{"formula": "Co2Te3O8", "sg": "C2/c", "case": "element: Co", "xc": "PBEsol+U+V (U and V by linear response)", "energy gap at the PBEsol+U+V level [eV]": 3.52}